HfZrO4 (P-1), palladium substitutional on hafnium, ordered structure, atoms exchanged with the bulk elements | rev-vdW-DF2 with HSE06 band edges (remark: not checked against measurements) | formation energy with the Fermi level at midgap 10.24 eV | most stable charge state with the Fermi level at midgap -2 e
amorphous indium zinc oxide with an atomic In:Zn ratio of 5:1, O atom (bonded to 3 In; 2.70 Å from the defect) at interstitial H (charge +1; as a hydroxyl; nearest metals In at 2.6 Å, In at 2.7 Å, In at 2.7 Å, In at 2.8 Å and In at 2.8 Å) | DFT (r2SCAN) (remark: not checked against measurements; a learned potential made the glass; without the cell's charged background, about 0.2 eV higher per unit of positive charge; with the core hole its sign may differ) | O 1s XPS binding energy shift (initial-state approximation) referenced to the mean of all O sites in the defect-free film -0.42 eV | initial-state O 1s core-level binding energy shift relative to the same atom in the defect-free structure 0.07 eV
the gas-phase oxidative addition Ru(PhEt) + HF → RuH(PhEt)F, PhEt: ethylbenzene | transition-state theory with Eckart tunneling on PBE0-D3(BJ)//ωB97X-D3(BJ) (ωB97X-V for some structures) (remark: the same calculation in ωB97M-V missed its lab check on rates; needs a change of spin, so may be far slower; may be far slower at low pressure; a path in another spin may be far faster) | log10 k (k in cm³ molecule⁻¹ s⁻¹, 100 °C, triplet path, high-pressure limit) -16.1 | log10 k (k in cm³ molecule⁻¹ s⁻¹, 200 °C, triplet path, high-pressure limit) -15.3 | log10 k (k in cm³ molecule⁻¹ s⁻¹, 300 °C, triplet path, high-pressure limit) -14.8 | log10 k (k in cm³ molecule⁻¹ s⁻¹, 400 °C, triplet path, high-pressure limit) -14.4
short-circuited Mo(110)/wurtzite Al0.67Sc0.33N(0001)/Mo(110) capacitor, 8 cation planes thick, ordered alloy with zigzag chains of the rarer cation, bcc Mo strained to fit the film, abrupt single-domain model, with Hf in place of all the outermost cations at its top interface | LDA on r2SCAN+rVV10 geometries (remark: not checked against measurements; such voltages were far off in lab checks, mostly with the wrong sign) | built-in voltage Vbi (top minus bottom electron barrier, D = 0) -0.15 V